Relaxed structures from a DFT study of these cases:
- P on Si's site with added H near the interface of SiO2 on the polar faces of 4H-SiC
- P on Si's site near the interface of SiO2 on the polar faces of 4H-SiC

They can include metastable forms and reference structures, such as a clean host or a free molecule. Learned potentials proposed many of the starting structures, and made any amorphous part.

A periodic cell (C91H8O63PSi119, charge +1), relaxed in HSE06:
282
Lattice="11.0972 0 0 -0.4268 11.089 0 -0.8096 0.6209 25.9901" pbc="T T T"
C 4.057 4.634 0.513
C 3.166 7.625 0.639
C 7.962 1.047 0.746
C 4.934 1.633 0.66
C 0.967 5.3 0.732
C 6.153 6.863 0.714
C 8.271 9.032 0.713
C 10.849 0.115 0.781
C 1.886 2.381 0.772
C 10.012 3.051 0.805
C 7.03 3.89 0.791
C 9.183 6.068 0.815
C 0.181 8.291 0.817
C 5.304 9.817 0.794
C 2.317 10.561 0.774
Si 3.627 2.898 1.238
Si 2.75 5.852 1.175
Si 5.732 5.13 1.297
Si 4.874 8.086 1.339
Si 7.033 10.327 1.279
Si 1.458 0.662 1.389
Si 6.595 2.175 1.36
Si 0.605 3.579 1.392
Si 8.736 4.319 1.395
Si -0.227 6.585 1.441
Si 7.851 7.323 1.352
Si 1.895 8.819 1.352
Si 9.979 9.501 1.383
Si 4.033 11.043 1.37
Si 9.632 1.366 1.508
C 2.748 5.843 3.134
C 6.594 2.151 3.25
C 3.619 2.898 3.17
C 5.724 5.111 3.202
C 7.874 7.319 3.24
C 4.877 8.072 3.227
C 1.904 8.804 3.244
C 7.033 10.312 3.203
C 1.468 0.668 3.27
C 9.6 1.39 3.346
C 0.619 3.608 3.272
C 8.734 4.358 3.271
C -0.223 6.572 3.298
C 9.998 9.523 3.268
C 4.035 11.035 3.252
Si 5.307 3.386 3.844
Si 2.341 4.125 3.822
Si 7.433 5.595 3.848
Si 4.445 6.341 3.823
Si 6.592 8.57 3.837
Si 6.17 0.428 3.865
Si 3.185 1.179 3.858
Si 0.211 1.895 3.923
Si 8.297 2.636 3.894
Si 10.445 4.843 3.887
Si 1.494 7.071 3.854
Si 9.58 7.806 3.882
Si 3.606 9.307 3.868
Si 0.618 10.027 3.881
Si 8.724 10.751 3.901
C 5.311 3.38 5.747
C 2.343 4.125 5.736
C 7.437 5.596 5.745
C 4.449 6.343 5.731
C 6.594 8.56 5.75
C 6.171 0.416 5.76
C 3.185 1.172 5.763
C 0.201 1.897 5.799
C 8.297 2.64 5.785
C 10.442 4.849 5.771
C 1.485 7.071 5.761
C 9.583 7.81 5.771
C 3.608 9.302 5.766
C 0.622 10.03 5.778
C 8.723 10.757 5.784
Si 7.87 7.32 6.343
Si 1.484 0.669 6.401
Si 9.58 1.399 6.383
Si 6.583 2.138 6.375
Si 3.612 2.891 6.385
Si 0.643 3.626 6.375
Si 8.727 4.372 6.353
Si 5.721 5.109 6.354
Si 2.759 5.841 6.38
Si -0.228 6.577 6.351
Si 4.883 8.064 6.369
Si 1.906 8.799 6.387
Si 10.012 9.538 6.393
Si 7.016 10.278 6.395
Si 4.037 11.025 6.39
C 5.717 5.113 8.24
C 1.48 0.671 8.292
C 9.572 1.407 8.256
C 6.59 2.132 8.259
C 3.614 2.886 8.285
C 0.647 3.629 8.256
C 8.744 4.424 8.261
C 2.744 5.846 8.279
C -0.276 6.569 8.261
C 7.908 7.291 8.253
C 4.898 8.06 8.265
C 1.902 8.787 8.278
C 10.012 9.544 8.28
C 7.019 10.269 8.287
C 4.037 11.019 8.287
Si 6.973 3.866 8.842
P 9.161 6.115 8.824
Si 7.877 0.918 8.919
Si 4.883 1.653 8.943
Si 1.914 2.398 8.927
Si 10.057 3.109 8.857
Si 4.022 4.606 8.92
Si 1.051 5.333 8.92
Si 6.156 6.818 8.897
Si 3.19 7.564 8.92
Si 0.191 8.318 8.908
Si 8.31 9.057 8.911
Si 5.31 9.783 8.925
Si 2.331 10.523 8.917
Si -0.662 11.278 8.909
C 9.159 6.109 10.605
C 10.055 3.09 10.708
C 6.977 3.845 10.683
C 7.878 0.922 10.823
C 1.907 2.411 10.828
C 4.036 4.609 10.822
C 1.051 5.34 10.817
C 6.163 6.828 10.782
C 3.192 7.567 10.819
C 0.191 8.295 10.787
C 8.297 9.045 10.793
C 5.309 9.783 10.824
C 2.326 10.524 10.801
C -0.668 11.275 10.795
C 4.877 1.65 10.867
Si 8.725 4.332 11.083
Si 1.473 0.676 11.41
Si 5.766 5.091 11.394
Si -0.244 6.563 11.389
Si 7.869 7.308 11.38
Si 1.899 8.801 11.421
Si 10.015 9.547 11.399
Si 7.016 10.282 11.442
Si 9.586 1.42 11.458
Si 6.6 2.159 11.454
Si 3.6 2.9 11.506
Si 0.605 3.618 11.465
Si 2.767 5.844 11.458
Si 4.897 8.063 11.468
Si 4.02 10.998 11.484
C 8.742 4.356 12.801
C 1.475 0.679 13.261
C 5.817 5.082 13.264
C -0.293 6.532 13.275
C 7.906 7.266 13.262
C 1.876 8.796 13.289
C 10.016 9.561 13.259
C 7.019 10.281 13.323
C 9.582 1.455 13.425
C 6.621 2.181 13.377
C 0.562 3.627 13.406
C 2.782 5.859 13.355
C 4.919 8.055 13.4
C 4.019 10.98 13.401
C 3.581 2.923 13.461
Si 10.194 4.794 13.838
Si 7.635 5.439 13.786
Si 9.596 7.818 13.836
Si 8.356 2.888 13.862
Si 4.554 6.299 13.924
Si 1.418 7.072 13.887
Si 0.618 10.049 13.884
Si 8.727 10.775 13.93
Si 6.168 0.431 13.969
Si 3.16 1.147 13.964
Si 0.225 1.872 13.995
Si 5.348 3.416 13.963
Si 2.245 4.197 14.046
Si 6.664 8.527 13.952
Si 3.554 9.215 14.037
C 8.719 4.411 15.118
H 1.234 7.132 15.332
O 4.798 6.162 15.545
O 9.54 7.937 15.461
O 0.666 10.216 15.523
O 6.064 0.447 15.579
O 2.948 1.025 15.589
O 0.427 1.657 15.648
O 5.517 3.635 15.586
O 6.999 8.548 15.574
O 3.32 8.933 15.646
O 8.735 10.504 15.553
O 1.98 4.487 15.654
Si 8.49 8.994 16.122
Si 1.526 0.542 16.223
H 8.7 4.445 16.203
Si 5.182 4.916 16.521
Si 6.217 0.748 17.149
H 10.399 1.78 17.102
Si 2.39 5.136 17.094
O 2.433 6.751 17.07
Si 3.068 8.245 17.114
O 7.451 1.77 17.322
O 3.87 4.57 17.39
O 4.884 1.463 17.739
O 6.264 5.28 17.653
O 8.752 8.934 17.685
O 4.525 8.186 17.791
O 1.218 11.491 17.818
O 6.059 10.4 17.854
O 10.013 1.544 17.952
O 2.07 9.097 18.056
O 1.501 4.591 18.326
Si 8.602 2.156 18.388
O 8.709 3.779 18.501
Si 5.569 9.067 18.639
O 8.943 6.476 18.706
Si 8.384 7.981 18.935
Si 1.471 10.317 18.939
O 6.774 8.069 19.034
Si 4.546 2.217 19.139
O 2.986 2.608 19.267
Si 5.872 5.037 19.251
O 5.475 3.485 19.406
Si 8.691 5.069 19.483
Si 1.882 3.711 19.65
H 4.822 5.935 19.721
O 0.063 10.017 19.654
O 8.168 1.463 19.782
O 4.858 9.556 19.987
O 7.216 5.226 20.13
O 0.528 3.006 20.187
O 2.508 10.656 20.156
O 4.954 1.162 20.28
O 9.043 8.593 20.259
O 9.782 4.846 20.643
Si 4.055 10.765 20.668
Si 10.086 9.687 20.815
O 2.434 4.658 20.872
Si 8.672 1.163 21.281
Si -0.514 3.595 21.29
O 9.242 10.974 21.31
O 9.544 2.456 21.737
O 1.058 6.698 21.765
O -0.242 9.012 22.071
O 7.35 0.936 22.21
Si 1.655 5.244 22.173
O 4.518 10.682 22.219
O 0.414 4.217 22.485
Si 0.197 7.635 22.762
Si 5.623 11.528 23.063
O 9.976 6.79 23.224
O 2.535 5.493 23.51
O 5.224 1.566 23.845
O 8.828 4.465 24.133
O 1.145 7.922 24.051
O 4.124 3.701 24.248
O 9.756 2.035 24.341
O 5.075 5.995 24.33
O 3.933 8.187 24.289
O 6.676 8.247 24.307
O 6.163 10.653 24.3
O 2.626 1.587 24.389
O 2.382 10.12 24.355
O 8.711 10.379 24.362
O -0.001 11.251 24.357
Si 9.593 5.878 24.49
Si 3.679 5.175 24.611
Si 4.082 2.203 24.761
Si 5.315 7.517 24.834
Si 2.437 8.565 24.775
Si 7.312 9.677 24.845
Si 1.499 11.325 24.919
Si 9.63 11.632 24.905
Si 8.794 3.123 25.068
O -0.098 5.664 25.314
O 7.445 2.144 25.362
O 8.56 6.768 25.376
H 0.994 3.009 25.668
H 6.249 4.497 25.687
H -0.646 8.867 25.713
H 4.466 10.449 25.692

A periodic cell (C91H8O63PSi119, charge -1), relaxed in HSE06:
282
Lattice="11.0972 0 0 -0.4268 11.089 0 -0.8096 0.6209 25.9901" pbc="T T T"
C 4.055 4.623 0.516
C 3.164 7.612 0.641
C 7.961 1.036 0.741
C 4.931 1.622 0.658
C 0.966 5.288 0.737
C 6.151 6.851 0.716
C 8.269 9.019 0.713
C 10.848 0.101 0.778
C 1.883 2.37 0.773
C 10.012 3.041 0.801
C 7.028 3.879 0.788
C 9.18 6.056 0.816
C 0.179 8.276 0.818
C 5.301 9.805 0.791
C 2.314 10.549 0.772
Si 2.747 5.84 1.191
Si 3.623 2.885 1.25
Si 5.733 5.117 1.312
Si 4.872 8.075 1.35
Si 7.03 10.315 1.287
Si 1.456 0.651 1.397
Si 6.594 2.164 1.366
Si 0.604 3.567 1.404
Si 8.733 4.307 1.405
Si 7.85 7.309 1.366
Si 1.891 8.806 1.36
Si 9.978 9.487 1.393
Si 4.031 11.031 1.377
Si 9.63 1.354 1.512
Si -0.23 6.571 1.455
C 2.746 5.831 3.135
C 6.589 2.138 3.242
C 3.617 2.887 3.17
C 5.724 5.099 3.204
C 7.872 7.305 3.243
C 4.875 8.06 3.227
C 1.903 8.791 3.24
C 7.03 10.3 3.196
C 4.031 11.023 3.249
C 1.466 0.656 3.268
C 9.6 1.375 3.337
C 0.615 3.597 3.274
C 8.731 4.341 3.267
C -0.227 6.556 3.302
C 9.996 9.508 3.267
Si 2.337 4.113 3.835
Si 4.445 6.328 3.837
Si 6.59 8.559 3.849
Si 6.168 0.416 3.874
Si 3.183 1.167 3.868
Si 0.206 1.883 3.934
Si 8.293 2.619 3.905
Si 5.307 3.374 3.855
Si 10.434 4.826 3.911
Si 7.437 5.575 3.872
Si 1.491 7.06 3.867
Si 9.577 7.791 3.902
Si 3.603 9.294 3.88
Si 0.618 10.014 3.889
Si 8.72 10.74 3.907
C 5.31 3.368 5.747
C 2.339 4.114 5.738
C 4.448 6.331 5.734
C 6.59 8.552 5.744
C 6.167 0.4 5.757
C 3.184 1.162 5.763
C 0.198 1.885 5.8
C 8.291 2.617 5.765
C 10.43 4.831 5.778
C 7.442 5.575 5.752
C 1.486 7.062 5.758
C 9.582 7.798 5.779
C 3.603 9.29 5.767
C 0.626 10.021 5.771
C 8.717 10.744 5.774
Si 1.48 0.659 6.409
Si 9.569 1.385 6.394
Si 6.586 2.123 6.386
Si 3.611 2.883 6.392
Si 0.631 3.619 6.391
Si 8.721 4.345 6.449
Si 5.731 5.099 6.369
Si 2.756 5.833 6.391
Si -0.228 6.554 6.369
Si 7.861 7.301 6.358
Si 4.884 8.054 6.38
Si 1.901 8.789 6.409
Si 10.012 9.538 6.396
Si 7.018 10.265 6.414
Si 4.036 11.013 6.398
C 5.72 5.094 8.245
C -0.178 6.579 8.231
C 7.829 7.35 8.218
C 10.033 9.588 8.247
C 1.491 0.67 8.293
C 9.581 1.372 8.257
C 6.556 2.104 8.26
C 3.608 2.879 8.285
C 0.637 3.611 8.26
C 8.703 4.262 8.261
C 2.748 5.836 8.285
C 4.889 8.053 8.271
C 1.9 8.799 8.292
C 7.025 10.276 8.298
C 4.032 11.008 8.29
Si 10.001 3.108 8.825
Si 7.017 3.839 8.812
Si 7.872 0.914 8.903
Si 4.878 1.639 8.932
Si 1.905 2.397 8.919
Si 4.032 4.6 8.912
Si 1.039 5.321 8.908
Si 6.162 6.805 8.885
Si 3.178 7.568 8.914
Si 0.14 8.314 8.917
Si 8.36 9.032 8.916
Si 5.323 9.779 8.918
Si 2.332 10.514 8.914
Si -0.658 11.279 8.89
P 9.322 6.769 9.033
C 10.058 3.086 10.693
C 6.969 3.845 10.67
C 9.169 6.153 10.671
C 7.876 0.93 10.819
C 1.909 2.411 10.826
C 4.035 4.61 10.819
C 1.045 5.344 10.82
C 6.172 6.83 10.784
C 3.195 7.568 10.823
C 0.209 8.309 10.806
C 8.29 9.067 10.81
C 5.309 9.786 10.827
C 2.33 10.529 10.805
C -0.664 11.277 10.79
C 4.876 1.649 10.863
Si 8.732 4.361 10.996
Si 1.471 0.678 11.399
Si 9.589 1.43 11.432
Si 6.603 2.171 11.43
Si 0.596 3.617 11.441
Si 5.773 5.088 11.373
Si 2.763 5.844 11.444
Si -0.236 6.584 11.418
Si 7.873 7.332 11.408
Si 1.906 8.807 11.419
Si 10.016 9.55 11.391
Si 7.017 10.296 11.436
Si 3.6 2.901 11.489
Si 4.903 8.062 11.455
Si 4.022 11.002 11.473
C 8.745 4.368 12.747
C 1.476 0.683 13.262
C 5.817 5.087 13.257
C -0.279 6.541 13.308
C 7.899 7.281 13.293
C 1.884 8.803 13.298
C 10.017 9.568 13.266
C 7.017 10.291 13.331
C 9.582 1.462 13.414
C 6.621 2.187 13.366
C 0.563 3.63 13.4
C 2.785 5.863 13.353
C 4.921 8.061 13.404
C 4.021 10.988 13.402
C 3.582 2.927 13.457
Si 8.359 2.9 13.816
Si 10.189 4.796 13.808
Si 7.641 5.439 13.755
Si 9.598 7.825 13.845
Si 5.351 3.42 13.945
Si 4.557 6.301 13.909
Si 1.43 7.079 13.895
Si 0.62 10.052 13.878
Si 8.728 10.788 13.921
Si 6.171 0.443 13.957
Si 3.16 1.154 13.954
Si 0.221 1.879 13.98
Si 2.245 4.2 14.029
Si 6.661 8.539 13.961
Si 3.56 9.223 14.029
C 8.717 4.405 15.081
H 1.274 7.149 15.343
O 4.79 6.164 15.543
O 9.539 7.955 15.477
O 0.673 10.217 15.527
O 6.061 0.463 15.578
O 2.949 1.037 15.588
O 0.42 1.659 15.648
O 5.514 3.631 15.58
O 6.99 8.577 15.595
O 8.736 10.527 15.556
O 1.994 4.489 15.652
O 3.334 8.949 15.654
Si 8.488 9.018 16.117
Si 1.525 0.55 16.207
H 8.697 4.434 16.166
Si 5.184 4.915 16.502
Si 6.211 0.764 17.137
H 10.384 1.756 17.067
Si 2.403 5.139 17.082
O 2.447 6.754 17.092
Si 3.076 8.252 17.105
O 7.44 1.789 17.332
O 3.881 4.573 17.397
O 6.267 5.278 17.642
O 4.879 1.475 17.741
O 8.752 8.96 17.688
O 4.528 8.196 17.8
O 1.218 11.496 17.812
O 10.012 1.558 17.936
O 6.055 10.422 17.861
O 2.077 9.098 18.061
O 1.51 4.599 18.32
Si 8.605 2.166 18.381
O 8.713 3.787 18.51
Si 5.572 9.083 18.634
O 8.943 6.49 18.707
Si 8.387 8 18.926
Si 1.476 10.325 18.927
O 6.777 8.086 19.037
Si 4.544 2.228 19.137
Si 5.868 5.046 19.233
O 2.983 2.614 19.277
O 5.471 3.496 19.415
Si 8.687 5.083 19.48
Si 1.881 3.723 19.644
H 4.822 5.948 19.704
O 0.073 10.023 19.66
O 8.181 1.467 19.779
O 4.865 9.568 19.989
O 7.21 5.239 20.121
O 2.513 10.668 20.148
O 0.522 3.024 20.179
O 4.956 1.175 20.281
O 9.046 8.602 20.257
O 9.773 4.86 20.648
Si 4.058 10.777 20.665
Si 10.092 9.691 20.816
O 2.433 4.664 20.872
Si 8.676 1.168 21.28
Si -0.518 3.607 21.287
O 9.251 10.981 21.31
O 9.545 2.465 21.733
O 1.053 6.697 21.766
O -0.245 9.006 22.072
O 7.35 0.94 22.203
Si 1.657 5.247 22.178
O 4.518 10.692 22.215
O 0.414 4.219 22.482
Si 0.192 7.63 22.771
Si 5.626 11.531 23.067
O 9.973 6.782 23.226
O 2.535 5.493 23.511
O 5.225 1.57 23.843
O 8.839 4.449 24.125
O 1.144 7.915 24.051
O 4.104 3.691 24.239
O 9.754 2.019 24.336
O 5.07 5.985 24.326
O 3.929 8.174 24.288
O 6.666 8.242 24.303
O 6.168 10.646 24.289
O 2.629 1.567 24.38
O 2.376 10.106 24.352
O 8.708 10.368 24.357
O -0.002 11.241 24.352
Si 9.591 5.867 24.498
Si 3.674 5.166 24.625
Si 4.077 2.195 24.769
Si 5.311 7.506 24.844
Si 2.436 8.554 24.787
Si 7.31 9.667 24.853
Si 1.496 11.312 24.926
Si 9.63 11.618 24.912
Si 8.798 3.111 25.073
O -0.098 5.666 25.313
O 7.447 2.134 25.354
O 8.547 6.75 25.373
H 0.991 3.001 25.669
H 6.247 4.487 25.685
H -0.65 8.85 25.714
H 4.46 10.435 25.689

A periodic cell (C91H8O63PSi119, net moment 1 μB), relaxed in HSE06:
282
Lattice="11.0972 0 0 -0.4268 11.089 0 -0.8096 0.6209 25.9901" pbc="T T T"
C 4.058 4.632 0.513
C 3.168 7.623 0.64
C 7.964 1.045 0.747
C 4.936 1.631 0.661
C 0.969 5.298 0.734
C 6.154 6.862 0.713
C 8.273 9.03 0.712
C 10.851 0.113 0.78
C 1.888 2.378 0.771
C 10.014 3.05 0.804
C 7.032 3.889 0.791
C 9.184 6.066 0.817
C 0.183 8.289 0.818
C 5.306 9.815 0.794
C 2.318 10.558 0.775
Si 3.628 2.895 1.244
Si 2.751 5.85 1.183
Si 5.734 5.128 1.302
Si 4.876 8.084 1.345
Si 7.034 10.324 1.286
Si 1.46 0.66 1.393
Si 6.598 2.174 1.367
Si 0.608 3.576 1.396
Si 8.737 4.318 1.403
Si -0.226 6.583 1.448
Si 7.853 7.321 1.358
Si 1.895 8.816 1.359
Si 9.981 9.499 1.387
Si 4.035 11.041 1.375
Si 9.634 1.364 1.513
C 2.75 5.84 3.134
C 3.622 2.896 3.169
C 5.726 5.11 3.2
C 7.876 7.317 3.24
C 4.88 8.07 3.228
C 1.906 8.801 3.245
C 7.035 10.309 3.204
C 1.47 0.665 3.27
C 9.603 1.387 3.346
C 6.597 2.149 3.251
C 0.621 3.605 3.27
C 8.736 4.356 3.273
C -0.222 6.569 3.3
C 9.999 9.521 3.266
C 4.037 11.033 3.252
Si 5.31 3.385 3.85
Si 2.343 4.122 3.828
Si 4.448 6.338 3.831
Si 6.594 8.567 3.849
Si 6.173 0.426 3.872
Si 3.186 1.176 3.864
Si 0.213 1.893 3.929
Si 8.301 2.634 3.903
Si 10.448 4.84 3.896
Si 7.435 5.593 3.858
Si 1.496 7.067 3.863
Si 9.581 7.804 3.892
Si 3.608 9.304 3.875
Si 0.619 10.023 3.888
Si 8.727 10.748 3.908
C 5.315 3.378 5.747
C 2.347 4.12 5.737
C 7.438 5.593 5.747
C 4.453 6.339 5.733
C 6.174 0.413 5.761
C 3.187 1.169 5.763
C 0.206 1.893 5.8
C 8.303 2.639 5.786
C 10.45 4.841 5.772
C 1.486 7.064 5.762
C 9.586 7.811 5.772
C 6.599 8.555 5.755
C 3.61 9.298 5.766
C 0.623 10.026 5.779
C 8.727 10.753 5.787
Si 1.486 0.663 6.406
Si 9.583 1.395 6.388
Si 6.588 2.14 6.38
Si 3.617 2.888 6.389
Si 0.647 3.622 6.38
Si 8.732 4.382 6.37
Si 5.728 5.106 6.361
Si 2.763 5.838 6.384
Si -0.238 6.572 6.368
Si 7.884 7.308 6.361
Si 4.886 8.061 6.374
Si 1.905 8.794 6.392
Si 10.015 9.531 6.401
Si 7.019 10.274 6.399
Si 4.038 11.023 6.393
C 5.722 5.117 8.247
C 1.481 0.671 8.296
C 9.578 1.402 8.256
C 6.59 2.135 8.259
C 3.615 2.885 8.288
C 0.648 3.628 8.257
C 8.748 4.405 8.271
C 2.749 5.84 8.277
C -0.26 6.565 8.269
C 7.894 7.302 8.263
C 4.89 8.061 8.266
C 1.899 8.788 8.279
C 10.008 9.538 8.287
C 7.017 10.277 8.287
C 4.038 11.018 8.289
Si 6.984 3.864 8.838
P 9.166 6.107 8.778
Si 7.879 0.925 8.913
Si 4.885 1.653 8.936
Si 1.913 2.4 8.925
Si 10.051 3.11 8.859
Si 4.025 4.61 8.916
Si 1.05 5.34 8.922
Si 6.154 6.83 8.9
Si 3.182 7.561 8.913
Si 0.195 8.306 8.904
Si 8.298 9.056 8.914
Si 5.312 9.781 8.921
Si 2.331 10.521 8.911
Si -0.664 11.274 8.906
C 9.153 6.115 10.586
C 10.054 3.094 10.711
C 6.972 3.851 10.683
C 7.876 0.927 10.822
C 1.905 2.412 10.83
C 4.033 4.612 10.822
C 1.048 5.341 10.82
C 6.157 6.831 10.787
C 3.187 7.57 10.819
C 0.186 8.3 10.788
C 8.294 9.051 10.798
C 5.306 9.786 10.824
C 2.323 10.526 10.801
C -0.671 11.278 10.797
C 4.875 1.653 10.866
Si 8.724 4.342 11.069
Si 1.47 0.678 11.406
Si 6.599 2.165 11.446
Si 5.762 5.095 11.391
Si -0.254 6.565 11.373
Si 7.869 7.309 11.368
Si 1.894 8.802 11.414
Si 10.011 9.55 11.396
Si 7.014 10.286 11.436
Si 9.584 1.425 11.452
Si 3.598 2.904 11.499
Si 0.603 3.621 11.461
Si 2.762 5.846 11.452
Si 4.893 8.065 11.462
Si 4.018 11 11.477
C 8.74 4.362 12.792
C 1.473 0.681 13.263
C 5.814 5.085 13.267
C -0.297 6.535 13.269
C 7.903 7.27 13.259
C 1.874 8.799 13.288
C 10.014 9.565 13.261
C 7.017 10.285 13.323
C 9.579 1.459 13.426
C 6.619 2.184 13.375
C 0.56 3.629 13.411
C 2.78 5.861 13.356
C 4.916 8.058 13.401
C 4.016 10.983 13.4
C 3.58 2.925 13.461
Si 10.191 4.798 13.83
Si 7.634 5.443 13.778
Si 9.593 7.819 13.83
Si 8.354 2.893 13.852
Si 4.551 6.302 13.92
Si 1.413 7.073 13.88
Si 6.662 8.529 13.946
Si 0.616 10.05 13.881
Si 8.725 10.78 13.926
Si 6.167 0.435 13.961
Si 3.158 1.15 13.96
Si 0.222 1.876 13.992
Si 5.346 3.418 13.959
Si 2.244 4.199 14.041
Si 3.552 9.218 14.03
C 8.716 4.414 15.111
H 1.23 7.133 15.326
O 4.791 6.165 15.546
O 9.538 7.938 15.459
O 0.667 10.215 15.525
O 6.062 0.451 15.577
O 2.947 1.029 15.589
O 5.51 3.634 15.588
O 6.995 8.551 15.573
O 3.319 8.94 15.646
O 8.731 10.508 15.554
O 0.422 1.657 15.651
O 1.988 4.485 15.656
Si 8.488 8.996 16.114
Si 1.525 0.544 16.216
H 8.698 4.447 16.196
Si 5.18 4.918 16.515
Si 6.214 0.751 17.142
H 10.392 1.765 17.087
Si 2.393 5.139 17.09
O 2.432 6.754 17.075
Si 3.067 8.248 17.107
O 7.445 1.775 17.325
O 3.873 4.578 17.399
O 6.265 5.28 17.649
O 4.881 1.463 17.74
O 8.749 8.935 17.68
O 4.523 8.19 17.792
O 1.218 11.492 17.816
O 10.011 1.546 17.946
O 6.059 10.405 17.853
O 2.071 9.097 18.058
O 1.503 4.596 18.325
Si 8.602 2.157 18.385
O 8.709 3.779 18.506
Si 5.569 9.072 18.635
O 8.94 6.477 18.706
Si 8.383 7.984 18.928
Si 1.472 10.32 18.934
O 6.773 8.074 19.034
Si 4.544 2.22 19.137
Si 5.87 5.039 19.244
O 2.984 2.611 19.268
O 5.473 3.487 19.407
Si 8.688 5.071 19.483
Si 1.881 3.716 19.647
H 4.822 5.938 19.716
O 0.065 10.022 19.657
O 8.171 1.461 19.78
O 4.86 9.561 19.985
O 7.213 5.227 20.128
O 0.526 3.012 20.182
O 2.509 10.659 20.153
O 4.952 1.167 20.281
O 9.044 8.594 20.253
O 9.778 4.849 20.645
Si 4.055 10.769 20.667
Si 10.087 9.686 20.814
O 2.434 4.659 20.872
Si 8.673 1.162 21.28
Si -0.515 3.597 21.289
O 9.241 10.972 21.309
O 9.546 2.456 21.733
O 1.056 6.695 21.766
O -0.243 9.007 22.068
O 7.349 0.939 22.205
Si 1.657 5.244 22.176
O 4.519 10.684 22.216
O 0.415 4.215 22.483
Si 0.196 7.631 22.767
Si 5.624 11.529 23.065
O 9.975 6.787 23.225
O 2.537 5.491 23.51
O 5.224 1.569 23.842
O 1.148 7.92 24.049
O 8.834 4.459 24.13
O 4.122 3.699 24.245
O 9.755 2.031 24.338
O 5.074 5.995 24.325
O 3.933 8.185 24.288
O 6.674 8.248 24.304
O 6.166 10.652 24.295
O 2.63 1.581 24.387
O 2.379 10.117 24.353
O 8.711 10.378 24.359
O 0 11.252 24.355
Si 9.592 5.875 24.495
Si 3.68 5.173 24.618
Si 4.083 2.202 24.767
Si 5.316 7.516 24.838
Si 2.439 8.563 24.782
Si 7.313 9.676 24.849
Si 1.5 11.323 24.924
Si 9.632 11.63 24.909
Si 8.796 3.12 25.072
O -0.097 5.669 25.312
O 7.447 2.142 25.361
O 8.554 6.761 25.375
H 0.997 3.006 25.667
H 6.253 4.495 25.688
H -0.644 8.864 25.714
H 4.467 10.447 25.692
